r2SCAN+rVV10 gives SrNiAuZn (R3m) (on the lattice of SrNiCuZn) a computed band gap of 0.00 eV. r²SCAN predicts that Ru2Rh (P6_3/mmc) has a computed band gap of 0.00 eV. M06-SX gives Ta3Mo (P2/m) a computed band gap of 0.00 eV. GW (G0W0 from HSE06) predicts that Mg2CdZnSe4 (Cm) has a computed band gap of 3.20 eV. PBEsol predicts that Ba2Ga2TaNbO10 (P-1) (+2.4% biaxial strain in the (001) plane, other dimensions held) has a computed band gap of 2.99 eV. HSE06 gives BeAl2Te4 (I-4) a computed band gap of 2.47 eV. r²SCAN gives La4GeP (P4/mmm) a computed band gap of 0.00 eV. HSE06 gives Sr2SeF2 (I4/mmm) (on the lattice of Ba2SeF2) a computed band gap of 2.87 eV.